First-principles data

With r2SCAN meta-GGA, we obtain for the 193Ir Mössbauer spectrum of Sr2Ir3O9 (space group I23) a quadrupole splitting (Ir) of -4.85 mm/s, a field gradient Vzz (Ir) of -28.4 ×10²¹ V/m² and a field gradient's asymmetry (Ir) of 0.82.

Calculations on Ba$_2$ZnSe$_3$ (space group Pnma, orthorhombic) with r²SCAN+rVV10 and r²SCAN yield a hole polaron mass of 1.5 m_e.